Crystal & Symmetry & Case & Theory & Remark & Result & lab value \\
\hline
(100) Rb2VCl3F surface & Immm & d_slab = 10.5 Å & HSE & not the ground state & nearest-neighbor distance averaged over all atoms 2.594 Å; film thickness measured between the outermost atomic centers 8.918 Å; minimum distance between any two atoms 2.008 Å & - \\
Sr6Pt2Au & P-31m & (10-10) surface, 12.9 Å film & HSE & doubtful & electronic density of states near the Fermi level (within about 0.2 eV) 0.461 states/eV per atom & - \\
silver antimony telluride & P-3m1 & point defect Vac_Te× (next to 3 Ag and 3 Sb), 36-atom host supercell, chemical potentials taken from the elemental phases & r²SCAN & - & formation energy -0.4 eV & - \\
SrMg2PtIn & I4mm & point defect Hg_In, 1/5 substitution & r²SCAN & - & substitution energy E_sub -0.2 eV & - \\
HfTa2Nb2C5 & R-3m & point defect W_Ta, 1/8 substitution & HSE12s & - & electronic density of states near the Fermi level (within about 0.4 eV) 0.234 states/eV per atom & - \\
CsCuAs & C2/m & - & HSE12s & - & electronic density of states near the Fermi level (within about 0.4 eV) 0.406 states/eV per atom & - \\
(101) CaV2Ga4 surface & I4/mmm & d_slab = 8.1 Å & HSE & - & electronic density of states near the Fermi level (within about 0.2 eV) 0.380 states/eV per atom & - \\
K2NaInI4 & P2/m & point defect Vac_K× (site 1 of 2), 32-atom host supercell, chemical potentials taken from the elemental phases & DFT-LDA & doubtful: it includes the strain energy of another functional's geometry & formation energy 3.3 eV & - \\
MgCdSSe & P3m1 & As substituting for S (site 3 of 3), 1 in 9 & r²SCAN & - & substitution energy E_sub 3.1 eV & - \\
(110) Zr4FeCu3 surface & P4/mmm & d_slab = 11.3 Å & HSE & doubtful: it includes the strain energy of another functional's geometry & γ_surf 1.7 J/m² & - \\
Hf3Zr4CN6 & P1 & - & GGA-PBEsol & - & electronic density of states near the Fermi level (within about 0.4 eV) 0.289 states/eV per atom & - \\
Cr4AgZnTe5Se3 & Cm & - & r²SCAN & - & ΔHf -0.5 eV per atom & - \\
LiH2N & - & point defect Vac_Li× in a sheet, cell size N_atoms = 48 & LAK & doubtful: the result may have an error that comes from the set-up or the analysis & largest atomic spin magnetic moment 0.108 μ_B & - \\
Ta6VMo5C2N6 & Cm & far configuration & GGA-PBEsol & - & electronic density of states near the Fermi level (within about 0.4 eV) 0.444 states/eV per atom & - \\
(001) Sc2InN3 surface & Cmcm & d_slab = 6.8 Å & DFT-LDA & - & ionisation energy 4.5 eV & - \\
Ni3Sn-type Ti3In & - & point defect Bi_In, 1/6 substitution & GGA-PBEsol & - & electronic density of states near the Fermi level (within about 0.4 eV) 1.208 states/eV per atom & - \\
Ca3PtAl3Sn2 & P-62m & - & GGA-PBEsol & - & ΔHf -0.7 eV per atom & - \\
Hf7Ti5N16 & Pm & - & GGA-PBEsol & doubtful & average electronic part of the relative permittivity 12.97; polarization-averaged long-wavelength refractive index 3.601 & - \\
(110) Ti2Ru3Ni2Al3 surface & P4mm & d_slab = 8.5 Å & optPBE-vdW & - & electronic density of states near the Fermi level (within about 0.2 eV) 0.556 states/eV per atom & - \\
(010) InAlSe2 surface & C2/c & d_slab = 12.1 Å & MACE-MPA-0 (machine-learned potential) & - & γ_surf 0.2 J/m² & - \\
Ni8AgCu3Sn4 & P4/mmm & Sb substituting for Sn (next to 4 Ag, 2 Cu and 8 Ni), 1 in 8 & HSE & - & electronic density of states near the Fermi level (within about 0.4 eV) 0.352 states/eV per atom & - \\
SnGe2Si7 & P1 & point defect Vac_Si× (site 6 of 7), cell size N_atoms = 30 & HSE & doubtful: the moment doesn't fit the electron count, so bands are partly filled on this k-mesh & calculated gap between the highest occupied and lowest unoccupied levels 0.000 eV; total magnetic moment per cell 1 μ_B; largest atomic spin magnetic moment 0.187 μ_B & - \\
(001) Pd2Au2Al surface & I4/mmm & d_slab = 9.0 Å & r2SCAN+SOC & - & electron work function 5.0 eV & - \\
Ti2MoFe & P4/mmm & - & PET-OMat-S (machine-learned potential) & - & lowest optical-branch frequency at the BZ center (negative for an imaginary mode) 139.5 cm^-1 & - \\
(001) V2TiMoO8 surface & Immm & d_slab = 9.8 Å & r²SCAN & - & electronic density of states near the Fermi level (within about 0.2 eV) 0.259 states/eV per atom; largest atomic spin magnetic moment 1.409 μ_B & - \\
(311) tantalum metal surface & Im-3m & d_slab = 5.4 Å & HSE12s & doubtful: it includes the strain energy of another functional's geometry & γ_surf 3.1 J/m² & Ta (Im-3m): mean surface energy = 2.5 J/m² (at the melting point) \\
(001) PtPd8 surface & I4/mmm & d_slab = 7.8 Å & optB88-vdW & - & electronic density of states near the Fermi level (within about 0.2 eV) 2.030 states/eV per atom & - \\
MgIrGe & P-62m & - & OFR2 & doubtful & electronic density of states near the Fermi level (within about 0.2 eV) 0.340 states/eV per atom & - \\
Pd6Al & R-3 & - & EAM (force field) & - & bulk modulus B0 165 GPa & - \\
Sr4TiCoO8 & Cmmm & - & r2SCAN+rVV10 & - & largest atomic spin magnetic moment 0.825 μ_B & - \\
orthorhombic magnesium silicon nitride & - & point defect Se_N (site 2 of 2), 12.5% Se substitution & r2SCAN+D4 & - & total magnetic moment per cell 1 μ_B; largest atomic spin magnetic moment 0.122 μ_B & - \\
TaTiPtAl3 & P6_3mc & - & DFT-LDA & - & electronic density of states near the Fermi level (within about 0.4 eV) 0.704 states/eV per atom & - \\